DFT results

DFT (r2SCAN) predicts that URuAl (P-62m) has a unscreened plasma energy of free electrons of 2.49 eV, a least unscreened plasma energy over polarisations of 2.30 eV, a lowest plasmon of 15.86 eV, a sunlight absorbed by an opaque piece of 41 %, a daylight through a 10 nm film of 18 % and a width of hyperbolic range of 0.00 eV.

DFT (r2SCAN) gives Ni$_{4}$Pd$_{5}$Cu (P4/mmm, tetragonal) a unscreened plasma energy of free electrons of 6.24 eV, a least unscreened plasma energy over polarisations of 5.68 eV, a plasmonic quality −ε1/ε2 at 633 nm of 0.85, a sunlight absorbed by an opaque piece of 27 %, a daylight through a 10 nm film of 25 % and a width of hyperbolic range of 0.00 eV.

DFT (r2SCAN) gives Hf$_{4}$BiSbAs$_{2}$ (P$\bar{6}$m2, hexagonal) a unscreened plasma energy of free electrons of 2.42 eV, a least unscreened plasma energy over polarisations of 2.01 eV, a lowest plasmon of 18.62 eV, a sunlight absorbed by an opaque piece of 48 %, a daylight through a 10 nm film of 28 % and a width of hyperbolic range of 0.00 eV.

DFT (r2SCAN) predicts that CaRuP (P4/nmm, tetragonal) has a unscreened plasma energy of free electrons of 3.36 eV, a least unscreened plasma energy over polarisations of 3.19 eV, a lowest plasmon of 17.63 eV, a sunlight absorbed by an opaque piece of 53 %, a daylight through a 10 nm film of 33 % and a width of hyperbolic range of 0.00 eV.

DFT (r2SCAN) predicts that Sr$_{2}$CaZn$_{2}$ (P4/mbm, tetragonal) has a unscreened plasma energy of free electrons of 3.34 eV, a lowest plasmon of 9.79 eV, a plasmonic quality −ε1/ε2 at 633 nm of 1.7, a sunlight absorbed by an opaque piece of 27 %, a daylight through a 10 nm film of 52 % and a width of hyperbolic range of 0.00 eV.

r2SCAN+U predicts that Sr4FeSnO8 (strontium iron tin oxide) (P4/mmm) has a unscreened plasma energy of free electrons of 1.59 eV, a least unscreened plasma energy over polarisations of 0.02 eV, a lowest plasmon of 1.07 eV, an interband onset of 0.35 eV, a width of clear window above plasmon of 1.49 eV and a sunlight absorbed by an opaque piece of 83 %.

DFT (r2SCAN) gives Sc$_{8}$CuC$_{4}$ (I4/m, tetragonal) a unscreened plasma energy of free electrons of 1.77 eV, a least unscreened plasma energy over polarisations of 0.93 eV, a lowest plasmon of 12.32 eV, a sunlight absorbed by an opaque piece of 56 %, a daylight through a 10 nm film of 43 % and a width of hyperbolic range of 0.00 eV.

r2SCAN+rVV10 gives La6Co2Rh (P-31m) a unscreened plasma energy of free electrons of 3.42 eV, a lowest plasmon of 10.22 eV, a plasmonic quality −ε1/ε2 at 633 nm of 0.06, a sunlight absorbed by an opaque piece of 41 %, a daylight through a 10 nm film of 24 % and a width of hyperbolic range of 0.00 eV.

DFT (r2SCAN) predicts that ScPd5 (Cmmm) has a unscreened plasma energy of free electrons of 4.68 eV, a least unscreened plasma energy over polarisations of 4.32 eV, a lowest plasmon of 8.74 eV, a sunlight absorbed by an opaque piece of 39 %, a daylight through a 10 nm film of 21 % and a width of hyperbolic range of 0.00 eV.

r2SCAN+rVV10 gives La$_{8}$Ge$_{3}$AsTe$_{4}$ (R$\bar{3}$m, rhombohedral) a unscreened plasma energy of free electrons of 2.35 eV, a least unscreened plasma energy over polarisations of 2.28 eV, a lowest plasmon of 0.60 eV, a width of clear window above plasmon of 0.04 eV, a sunlight absorbed by an opaque piece of 66 % and a daylight through a 10 nm film of 47 %.

DFT (r2SCAN) predicts that YRuSi (Pnma) has a unscreened plasma energy of free electrons of 2.91 eV, a least unscreened plasma energy over polarisations of 1.98 eV, a lowest plasmon of 17.95 eV, a sunlight absorbed by an opaque piece of 49 %, a daylight through a 10 nm film of 28 % and a width of hyperbolic range of 0.00 eV.

DFT (r2SCAN) predicts that Au$_{6}$ZnIn (P4/mmm, tetragonal) has a unscreened plasma energy of free electrons of 8.31 eV, a plasmonic quality −ε1/ε2 at 633 nm of 1.1, a sunlight absorbed by an opaque piece of 22 %, a daylight through a 10 nm film of 37 %, a width of hyperbolic range of 0.00 eV and a mean interband ε2 from 800 to 2500 nm of 8.4.

DFT (r2SCAN) gives PtAu$_{2}$Zn (P4/mmm, tetragonal) a unscreened plasma energy of free electrons of 5.00 eV, a least unscreened plasma energy over polarisations of 3.73 eV, a plasmonic quality −ε1/ε2 at 633 nm of 0.09, a sunlight absorbed by an opaque piece of 37 %, a daylight through a 10 nm film of 18 % and a width of hyperbolic range of 0.17 eV.

DFT (r2SCAN) predicts that Sr2Ir3AuSn4 (P-4m2) has a unscreened plasma energy of free electrons of 3.91 eV, a least unscreened plasma energy over polarisations of 2.53 eV, a plasmonic quality −ε1/ε2 at 633 nm of 0.36, a sunlight absorbed by an opaque piece of 37 %, a daylight through a 10 nm film of 35 % and a mean interband ε2 from 800 to 2500 nm of 41.

DFT (r2SCAN) gives Ta$_{2}$CrB$_{2}$ (P4/mbm, tetragonal) a unscreened plasma energy of free electrons of 2.52 eV, a least unscreened plasma energy over polarisations of 2.41 eV, a lowest plasmon of 23.59 eV, a sunlight absorbed by an opaque piece of 43 %, a daylight through a 10 nm film of 20 % and a width of hyperbolic range of 0.00 eV.

DFT (r2SCAN) predicts that Zr4AuGaN2 (P-6m2) has a unscreened plasma energy of free electrons of 3.55 eV, a least unscreened plasma energy over polarisations of 2.13 eV, a lowest plasmon of 15.11 eV, a plasmonic quality −ε1/ε2 at 633 nm of 0.11, a sunlight absorbed by an opaque piece of 43 % and a daylight through a 10 nm film of 26 %.